Computed values

## glassy In2O3, O atom (bonded to 3 In at 2.09 to 2.22 Å), quenched structure 1, no defects
HSE06 on r²SCAN geometries results
remark: such values missed their lab check; a learned potential made the glass
¹⁷O NMR quadrupolar coupling parameter C_Q: -3.20 MHz

## dissociative ionization of gas-phase FeI2(CO)4 by electron impact to give FeI(CO)4⁺ + I + 2e⁻
PBE0-D3(BJ)//ωB97X-D3(BJ) results
remark: not checked against measurements; includes a large, rough spin-orbit shift
thermochemical threshold at 0 K: 9.69 eV

## isolated neutral Au–Pb diatomic system, state: lowest found, energy reference: free atoms
scalar-relativistic LDA results
remark: not checked against measurements; lacks spin-orbit coupling, which matters here
interaction potential at an internuclear distance of 2 Å: 0.693 eV
interaction potential at an internuclear distance of 2.2 Å: -2.344 eV
interaction potential at an internuclear distance of 2.4 Å: -3.354 eV

## aqueous cleavage of the Si-O bond of Si(C3H7)(OH)2-OSiH3 (a cluster model of a low-k film or a silane's monolayer) by water, model with 3 extra explicit waters, reacting associatively in pure water
LC-ωPBE-D3(BJ)/SMD//B3LYP-D4 results
remark: this method missed its lab check
Gibbs free energy barrier at 25 °C (largest rise from the reactants or any preceding minimum): 112.4 kJ/mol
log10 of the pseudo-first-order Eyring rate constant per bond in s⁻¹ at 25 °C in pure water: -6.9

## amorphous Al2O3 with 7.2 F per nm², Cl atom (bonded to Ti, and to Al of the surface; Cl-Ti 2.37 Å, Cl-surface Al 2.51 Å) of intact adsorbed TiCl4, coverage 0.90 per nm²
r²SCAN on r²SCAN+rVV10 geometries results
remark: one small patch, and a learned potential made the glass; the surface is metastable, as it has a lower form; partly dissociated, with a bond stretched by over 18%; a bond of the surface opens
atoms-in-molecules (AIM) charge on Cl in the ground state: -0.67 e
final-state Bader charge of Cl, including the core-hole charge: 0.02 e
number of electrons gained by the adsorbate on core-hole formation from Bader analysis, which overestimates the charge transfer: 0.16

## a free-standing (100) film of 8 cation layers cut from rock salt (Fm-3m) MgO, 2×2 cell, with 2 × (O replaced by 2 F) on each face per 35 Å² cell
one-shot HSE06 on r²SCAN+rVV10 orbitals and geometries results
remark: not checked against measurements; the k-mesh can miss a band edge
electron affinity from the bulk CBM, averaged over both surfaces: 0.69 eV

## gas-phase reaction [La(NH2)3]2 → 2 La(NH2)3
ωB97M-V//PBE0-D3(BJ) results
remark: not checked against measurements
dissociation enthalpy ΔH at 298 K: 235.9 kJ/mol
reaction Gibbs free energy at 298 K and 1 bar: 179 kJ/mol
reaction Gibbs free energy at 500 K and 1 bar: 139 kJ/mol
reaction Gibbs free energy at 700 K and 1 bar: 101 kJ/mol

## cubic zinc-blende GaN with 4.17% of the cations substituted by Y, fully relaxed Ga46Y2N48 supercell, one special quasi-random structure
HSE06 on r²SCAN+rVV10 geometries results
remark: not checked against measurements
energy relative to the wurtzite phase: 25.5 meV per formula unit